Computed values

PBEsol gives orthorhombic AlNiCoTi (Pmmm) a V/N of 12.2 A^3/atom. rSCAN gives orthorhombic TiZrSrBaO6 (Pmm2) (remark: doubtful) a directional harmonic mean hole mass ⟨1/m_h*⟩⁻¹ of 1.447 m₀. LDA (VWN) predicts that monoclinic ReSnS2Se2 (P2/m) has an electronic DOS in a window of about ±0.2 eV centered on the Fermi energy of 0.580 states/eV per atom. Stillinger-Weber (force field) predicts that trigonal Zn3Hg3S5Se (P3m1) has a V/N of 22.8 A^3/atom.